DFT results

formula  case  theory  remark  result
monoclinic HfO2  complex of a Li interstitial defect and a Ba-for-Hf substitution, charge -1, atom: Li with 5 O at 1.83 to 2.27 Å and 4 Hf at 2.62 to 2.78 Å, part of the defect  r2SCAN ΔSCF  such values missed their lab check, which had only other elements  Li 1s binding energy minus that of lithium substituting for hafnium in charge state -3 0.41 eV; initial-state Li 1s binding-energy shift with respect to the Li_Hf defect with charge -3 1.15 eV; Li 1s XPS shift due to final-state effects (referenced to lithium substituting for hafnium in the -3 charge state) -0.74 eV
α-cristobalite SiO2(101) surface with 4.9 single silanol groups per nm²  gain peak (mostly the antisymmetric N-C stretch of CH2 bonded to C and N; the lower in wavenumber of 2 such) in the infrared difference spectrum (after less before, reacting groups only, field normal to the surface, 20 cm-1 line width) of the step O-H* + Hf(NEt2)4 → O-Hf(NEt2)3* + HNEt2, lateral cell size 1.6 nm²  r2SCAN+rVV10  such values missed their lab check in r2SCAN+rVV10; the product may have lower forms  ω_harm 1144 cm^-1